1. Ni5As (C2/m, #12), Sb-for-As substitution, substituted fraction x = 1/6: DFT-LDA density of states within about 0.4 eV of the Fermi level 1.338 states/eV per atom
2. Nb2AlC MAX phase (P63/mmc), Mo substituting for Al, 1 in 8: DFT (PBEsol) density of states within about 0.4 eV of the Fermi level 0.444 states/eV per atom
3. Ta5W (Cmmm, #65): DFT (PBEsol) density of states within about 0.4 eV of the Fermi level 1.114 states/eV per atom
4. SrCuP (P-6m2): r2SCAN+SOC density of states within about 0.4 eV of the Fermi level 0.207 states/eV per atom
5. Ag14SnGe (Amm2, #38), neutral Sn on the Ag site (site 4 of 7), periodic cell with 32 atoms: DFT (PBEsol) density of states within about 0.4 eV of the Fermi level 0.290 states/eV per atom
6. Zr4Ag (I4/mmm, #139), Au-for-Ag substitution, substituted fraction x = 1/5: DFT (PBEsol) density of states within about 0.4 eV of the Fermi level 0.951 states/eV per atom
7. Ru11Rh3 (P3m1, #156), Cu-for-Rh substitution (site 2 of 3), doped with 16.7% copper: DFT (r2SCAN) (remark: doubtful: the differences between the cells may be largely numerical noise or rounding) density of states within about 0.4 eV of the Fermi level 0.904 states/eV per atom
8. Ca6FeN5 (P6_3/mcm, #193), neutral Fe on the Ca site, periodic cell with 24 atoms: DFT (PBEsol) density of states within about 0.4 eV of the Fermi level 0.303 states/eV per atom, spin polarisation near the Fermi level -0.44 %, net spin moment of the cell 7.066 μB, largest spin moment on one atom 2.270 μB
9. Zr3SSe3Te2 (Cm): optB88-vdW density of states within about 0.4 eV of the Fermi level 0.182 states/eV per atom
10. CoCu (Pmma, #51): DFT (r2SCAN) density of states within about 0.4 eV of the Fermi level 0.683 states/eV per atom, spin polarisation near the Fermi level -58.12 %, largest spin moment on one atom 1.931 μB
11. Pd2Au2AgCu2 (C2/m, #12): hybrid DFT (HSE06) density of states within about 0.4 eV of the Fermi level 0.229 states/eV per atom
12. BaAg2InSe4 (I-42m), neutral In vacancy, 32-atom cell: mBEEF density of states within about 0.4 eV of the Fermi level 0.345 states/eV per atom
13. Cu7Zn2Ga2 (Imm2, #44): hybrid DFT (HSE06) density of states within about 0.4 eV of the Fermi level 0.218 states/eV per atom
14. SnSi6C (P3m1, #156), neutral C on the Si site (site 2 of 6), periodic cell with 32 atoms: v2-sregTM (remark: doubtful: the k-mesh, or the interpolation on it, may be too coarse) density of states within about 0.4 eV of the Fermi level 0.168 states/eV per atom
15. Pt2CuAl (P4/mmm, #123), Sn-for-Al substitution, substituted fraction x = 1/8: vdW-DF2 density of states within about 0.4 eV of the Fermi level 0.219 states/eV per atom
16. In3SbTe6 (P2_1/m, #11), Sn-for-Sb substitution, substituted fraction x = 1/4: rVV10 density of states within about 0.4 eV of the Fermi level 0.237 states/eV per atom
17. MgCd3Ge2 (Pn-3m, #224): DFT (r2SCAN) density of states within about 0.4 eV of the Fermi level 0.165 states/eV per atom, energy of mixing from Mg2Ge and Cd2Ge in the Fm-3m structure -2.885 meV/atom
18. NiAu2Zn3 (P4/mmm): DFT (PBEsol) density of states within about 0.4 eV of the Fermi level 0.352 states/eV per atom, shear modulus (Hill average) 27.30 GPa, Young's modulus (Hill average) 77.22 GPa, elastic constant C11 157.7 GPa, elastic constant C12 151.0 GPa, elastic constant C13 141.9 GPa
19. La2Pd3AuAs4 (P-4m2, #115), neutral vacant As site (site 3 of 3), periodic cell with 30 atoms: optPBE-vdW density of states within about 0.4 eV of the Fermi level 0.418 states/eV per atom
20. MoIr3O8 (R-3, #148): DFT (r2SCAN) density of states within about 0.4 eV of the Fermi level 0.357 states/eV per atom
21. TaTi2SnSe8 (P3m1, #156): r2SCAN+rVV10+SOC density of states within about 0.4 eV of the Fermi level 0.333 states/eV per atom
22. Hf3Co (Cmcm, #63), neutral vacant Co site, periodic cell with 24 atoms: SOGGA density of states within about 0.4 eV of the Fermi level 1.227 states/eV per atom
23. Ba5TaN4F2 (Cm, #8), S-for-N substitution (4-fold site), substituted fraction x = 1/12: vdW-DF2 density of states within about 0.4 eV of the Fermi level 0.250 states/eV per atom
24. YCo2Zn (R3m): DFT (PBEsol) density of states within about 0.4 eV of the Fermi level 0.982 states/eV per atom, spin polarisation near the Fermi level -28.85 %, largest spin moment on one atom 1.260 μB
25. RuNi5Al6 (Cmmm, #65): hybrid DFT (HSE06) density of states within about 0.4 eV of the Fermi level 0.315 states/eV per atom
26. V6Te3Se (Amm2, #38): r2SCAN+D3(BJ) density of states within about 0.4 eV of the Fermi level 0.702 states/eV per atom, energy of mixing from V3Te2 and V3Se2 in the I4/mmm structure 6.753 meV/atom
27. MnCo5Ni4 (Pmmm, #47): DFT (r2SCAN) density of states within about 0.4 eV of the Fermi level 0.851 states/eV per atom, spin polarisation near the Fermi level -65.99 %, largest spin moment on one atom 3.546 μB
28. SrRu2IrGa4 (R-3m, #166), neutral vacant Sr site, periodic cell with 32 atoms: r2SCAN+SOC density of states within about 0.4 eV of the Fermi level 0.529 states/eV per atom
29. Ni6InSn (P-6m2), neutral Ni vacancy (site 2 of 2), 24-atom cell: AM05 density of states within about 0.4 eV of the Fermi level 1.111 states/eV per atom
30. Y8SnSb3Te4 (R-3m), neutral Sb vacancy, 32-atom cell: DFT (r2SCAN) density of states within about 0.4 eV of the Fermi level 0.398 states/eV per atom
31. Zr3Pd5 (P4/mmm, #123), Cd-for-Pd substitution (site 2 of 3), substituted fraction x = 1/20: r2SCAN+SOC density of states within about 0.4 eV of the Fermi level 0.571 states/eV per atom
32. WZnAl2 (I-4m2, #119): hybrid DFT (HSE06) density of states within about 0.4 eV of the Fermi level 0.123 states/eV per atom